Simulation summary

- amorphous Al₂O₃ with 7.2 F/nm², reaction Al(OCH3)3* → Al vacancy + Al(OCH3)3(g) at a top Al atom (originally bonded to 2 O and 2 F), in-plane supercell area: 1.11 nm2: rev-vdW-DF2//r²SCAN+rVV10 (remark: not checked against measurements; a state may be metastable; one patch of a glass that a learned potential made; the surface is metastable, as it has a lower form) desorption energy of the volatile etch product 2.85 eV